{"formula": "N on O's site in amorphous InGaZnO4 (cooled at 3 K/ps)", "xc": "HISS", "remark": "a learned potential made the glass; not checked against measurements, and a related check on crystals missed; a single hole may be bound too weakly", "spread (1σ) of the +1/0 defect transition level over sites [eV]": 0.37, "spread (1σ) of the 0/-1 defect transition level over sites [eV]": 0.39, "std. dev. among sites of the +1/0 transition energy level w.r.t. the VBM [eV]": 0.33, "std. dev. among sites of the 0/-1 transition energy level w.r.t. the VBM [eV]": 0.41}
{"formula": "amorphous SiOC (9 at.% C, no H, modeled as Si42C10O64)", "case": "one H2O molecule, most stable site in a single supercell, center 2.31 Å from the nearest unperturbed host atom, shortest guest–host distance d(H–O) = 1.82 Å", "xc": "PBE0-D3(BJ) on r2SCAN+rVV10 geometries", "remark": "not checked against measurements; the glass is a bond-switching model; for the intact gas, which may also react with the glass", "solution energy (relative to the free gas, negative if bound) [eV]": -0.73}
{"formula": "H interstitial in amorphous In-Ga-Zn-O (In:Ga:Zn = 3:2:1)", "case": "site-averaged, Fermi level at the conduction band minimum (n-type limit), ½H2 reference", "xc": "HISS", "remark": "a learned potential made the glass; not checked against measurements", "E_form, charge state +1 [eV]": -0.49, "formation energy in charge state -1 (hydride configurations only for charge -1) [eV]": 0.85}
{"formula": "a-SiBCN (8 at.% H, Si28B24N54C8H10 supercell)", "case": "reaction B-N + H2O → B-OH + H-N of one molecule with one B-N bond, at one 1.51 Å bond picked as typical, with the attacked B bonded to 2 N and 1 C, and the leaving N to 1 B and 2 Si at angles of 124° and 140° to the bond, before the molecule comes", "xc": "r2SCAN+rVV10", "remark": "the glass is a bond-switching model", "q_Bader(attacked B) [e]": 2.16, "Bader charge of the leaving nitrogen [e]": -2.26}
{"formula": "isolated neutral N–S diatomic system", "case": "lowest electronic state found, classical scattering, repulsive part of the potential, N projectile on a stationary S target, lab-frame energy", "xc": "scalar-relativistic r2SCAN", "remark": "not checked against measurements", "nuclear stopping cross section at 144 eV [eV Å²]": 122, "nuclear stopping cross section at 431 eV [eV Å²]": 200, "nuclear stopping cross section at 1437 eV [eV Å²]": 271, "nuclear stopping cross section at 4311 eV [eV Å²]": 317}
{"formula": "SiN* dissociation to N* and Si* on the Mo(110) surface", "xc": "harmonic transition-state theory on optB88-vdW//rev-vdW-DF2", "remark": "the same calculation in rev-vdW-DF2 missed its lab check on barriers", "log10 of the forward rate constant in s⁻¹ at 200 °C": 9.7, "log10 of the forward rate constant in s⁻¹ at 300 °C": 10.2, "log10 of the forward rate constant in s⁻¹ at 400 °C": 10.6, "log10 of the reverse reaction rate per site in s⁻¹ at unit coverages and 300 °C": 6.5}
{"formula": "charge-compensated Sr-doped tetragonal Hf0.75Zr0.25O2 (P42/nmc) with Sr on 3.12% of cation sites and vacancies on 1.56% of O sites", "case": "stress-free, Hf23Zr8SrO63 SQS supercell, one configuration", "xc": "DFT (r2SCAN)", "remark": "not checked against measurements; the tetragonal cell is distorted, and is tetragonal only on average", "one third of the trace of the optical dielectric tensor": 4.77}
{"formula": "alpha-Al2O3", "case": "F(O)–H(i), charge -1, spin 1/2, about C1 symmetry, nucleus: O with 4 Al at 1.84 to 2.13 Å, 2.13 Å from the atom with the most spin", "xc": "hybrid DFT (HSE06)", "remark": "this charge is never the stable one", "¹⁷O principal hyperfine coupling constant (smallest in magnitude) [MHz]": -74.4, "intermediate-magnitude principal value of the ¹⁷O hyperfine tensor [MHz]": -74.5, "largest-magnitude principal value of the ¹⁷O hyperfine tensor [MHz]": -92.8, "core-polarisation term of the isotropic ¹⁷O HFCC [MHz]": 3.42}
{"formula": "polar o-Hf0.5Zr0.5O2 with 3.12% of the cations replaced by Mg and 1.56% of the O sites left vacant as compensation", "case": "film orientation (111), biaxial strain -2%, alloy model: one Zr16Hf15MgO63 SQS, domain state: single, tensor axes: 1 = long axis, 3 = P direction from the fluorite reference", "xc": "DFT (LDA)", "remark": "not checked against measurements", "elastic modulus C44 [GPa]": 87, "elastic modulus C55 [GPa]": 95, "elastic modulus C66 [GPa]": 130}
{"formula": "CH3CCHCCH3 adsorbed on Al3Sc(111) exposing both Al and Sc atoms", "xc": "RPBE//rev-vdW-DF2", "remark": "the same calculation in rev-vdW-DF2 missed its lab check", "formation energy w.r.t. CH4(g) + H2(g) [eV]": 5.67}
{"formula": "(101) surface of α-cristobalite SiO2 with a single-silanol density of 4.9 nm⁻²", "case": "surface O atom (bonded to Si, and to Ta of the adsorbate; 0.3 Å below the adsorbate-free surface's top heavy atom) beside the adsorbed product of the step O-H* + TaCl5 → O-TaCl4* + HCl, surface coverage 0.61 nm⁻²", "xc": "r2SCAN ΔSCF on r2SCAN+rVV10 geometries", "remark": "its lab check passed, but had no case like this; the product may have lower forms", "BE(O 1s) relative to E_vac of the surface prior to adsorption (single-line experimental calibration) [eV]": 537.44, "O 1s core-level shift with respect to the substrate line [eV]": -0.53, "initial-state component of the O 1s binding energy shift with respect to the substrate line [eV]": 0.48, "O 1s core-level shift from the substrate line (final-state part only) [eV]": -1.01}
{"formula": "Fe3 cluster on W(110)", "case": "putative global minimum, unreacted with the surface", "xc": "RPBE", "remark": "the same calculation in r2SCAN+rVV10 missed its lab check", "binding energy per atom relative to isolated adatoms (positive = bound) [eV]": 0.10, "binding energy of one atom to the rest of the adsorbed cluster, relative to an isolated adatom (positive if bound) [eV]": 0.17, "energy per atom relative to the bulk metal [eV]": 0.13, "binding energy per atom relative to free atoms (positive = bound) [eV]": 4.14}
{"formula": "isolated neutral Y–Xe diatomic system", "case": "lowest electronic state found, classical scattering, repulsive part of the potential, vs. center-of-mass energy", "xc": "scalar-relativistic LDA", "remark": "not checked against measurements", "diffusion cross-section Q⁽¹⁾ at E = 100 eV [Å²]": 5.99, "diffusion cross-section Q⁽¹⁾ at E = 300 eV [Å²]": 3.60, "diffusion cross-section Q⁽¹⁾ at E = 1000 eV [Å²]": 1.91, "diffusion cross-section Q⁽¹⁾ at E = 3000 eV [Å²]": 1.02}
{"formula": "the reaction Co(tmeda)Cl* → CoCl* + tmeda* on Co/Si-terminated CoSi(100) precovered with 15.4 Si per nm²", "case": "1.56 nm² cell, tmeda: tetramethylethylenediamine", "xc": "RPBE//rev-vdW-DF2", "remark": "this method puts whole depositions too far uphill; the surface itself rearranges; an adsorbed state may be short-lived; the layer rearranges into a higher form than its reference, and a lower one may exist; the layer is metastable", "ΔE_rxn (species adsorbed separately) [eV]": 0.18}
{"formula": "As on Ga's site with added H near the interface of Al2O3 on As-terminated In0.5Ga0.5As(001)", "case": "interface 1 (Al2O3 on the upper As-terminated In0.5Ga0.5As(001) face), 8.3 Å into the In0.5Ga0.5As", "xc": "hybrid DFT (HSE06)", "remark": "one site in one model; one charge is only metastable; the passivant doesn't stay bonded at the defect; this method missed its lab check", "(+1/0) charge transition level above the VBM of In0.5Ga0.5As [eV]": 0.79, "(+1/-1) charge transition level above the VBM of In0.5Ga0.5As [eV]": 0.71}
{"formula": "hydroxyl-covered monoclinic HfO2(-111) with OH densities of 2.3 nm⁻² (terminal) and 2.3 nm⁻² (bridging)", "case": "surface Hf atom (bonded to 6 O, and to I of the adsorbate; 1.8 Å below the adsorbate-free surface's top heavy atom) beside the adsorbed product of the step O-H* + O-HfI3* → (O)2HfI2* + HI (earlier: HfI4 binds at O-H and loses I as HI), surface coverage 0.76 nm⁻²", "xc": "r2SCAN ΔSCF on r2SCAN+rVV10 geometries", "remark": "its lab check passed, but had no case like this; the product may have lower forms; less sure for a transition metal in a compound", "Hf 4f7/2 core-level shift with respect to the substrate line [eV]": 0.05, "initial-state component of the Hf 4f7/2 binding energy shift with respect to the substrate line [eV]": 0.10, "Hf 4f7/2 core-level shift from the substrate line (final-state part only) [eV]": -0.05}